formula, space group, method, average volume per atom [A^3/atom]
MgIn2GeN4, I-42m, HSE06, 13.5
Cu16NiFe7Sn8Se32, Cm, r2SCAN, 22.9